Task: estimate the transition-state theory on HSE06-D3(BJ)//r2SCAN+rVV10 result for tetraisopropoxohafnium adsorbed on a full inhibitor layer of (dimethylamino)trimethylsilane (bound by SiMe3(NMe2) + H* → SiC3H9* + C2H7N; 2.8 per nm²) on amorphous SiO2 film surface with an areal OH density of 4.1/nm² (supercell area of 1.45 nm²) (remark: not checked against measurements; one patch of a glass that a learned potential made; the slab has a lower form; with estimated vibrations).
Answer: Arrhenius activation energy E_a,des for desorption of the intact molecule, T = 250 °C 0.80 eV, 150 °C rate constant for desorption as the intact molecule, as log10(k/s⁻¹) 10.3 and 250 °C rate constant for desorption as the intact molecule, as log10(k/s⁻¹) 12.2

Task: estimate the transition-state theory on rev-vdW-DF2//r2SCAN+rVV10 result for bis(diethylamino)silane adsorbed on a full inhibitor layer of butanethiol (bound by BuSH → C4H9* + S* + ½ H2; 2.7 per nm²), less one molecule per cell, on bare W(110) slab (supercell area of 1.48 nm²) (remark: not checked against measurements; with estimated vibrations).
Answer: Arrhenius activation energy E_a,des for desorption of the intact molecule, T = 250 °C 2.72 eV, 150 °C rate constant for desorption as the intact molecule, as log10(k/s⁻¹) -11.9, 250 °C rate constant for desorption as the intact molecule, as log10(k/s⁻¹) -5.7 and 350 °C rate constant for desorption as the intact molecule, as log10(k/s⁻¹) -1.5

Task: estimate the transition-state theory on HSE06-D3(BJ)//r2SCAN+rVV10 result for H2 adsorbed on N-MoCl4* on amorphous Si3N4 (4.3 NH2 nm⁻², 4.3 NH nm⁻²) formed from MoCl5 and N-H* by HCl elimination (supercell area of 1.16 nm²) (remark: not checked against measurements; one patch of a glass that a learned potential made; the precursor's own reaction is doubtful; the slab has a lower form).
Answer: Arrhenius activation energy E_a,des for desorption of the intact molecule, T = 250 °C 0.01 eV, 150 °C rate constant for desorption as the intact molecule, as log10(k/s⁻¹) 12.5, 250 °C rate constant for desorption as the intact molecule, as log10(k/s⁻¹) 12.5, 350 °C rate constant for desorption as the intact molecule, as log10(k/s⁻¹) 12.5 and 450 °C rate constant for desorption as the intact molecule, as log10(k/s⁻¹) 12.5

Q: What does transition-state theory on r2SCAN+rVV10 give for (cyclopentadienyl)tris(dimethylamido)hafnium adsorbed on a full inhibitor layer of trimethylamine (bound by NMe3 → C3H8N* + ½ H2; 3.2 per nm²), less one molecule per cell, on bare Ru(0001) slab (supercell area of 1.57 nm²) (remark: not checked against measurements; with estimated vibrations)?
A: The Arrhenius activation energy E_a,des for desorption of the intact molecule, T = 250 °C is 0.96 eV, the log10 of the desorption prefactor of the molecularly adsorbed species in s⁻¹ at 250 °C is 19.1, the 150 °C rate constant for desorption as the intact molecule, as log10(k/s⁻¹) is 7.6, the 250 °C rate constant for desorption as the intact molecule, as log10(k/s⁻¹) is 9.9 and the 350 °C rate constant for desorption as the intact molecule, as log10(k/s⁻¹) is 11.3.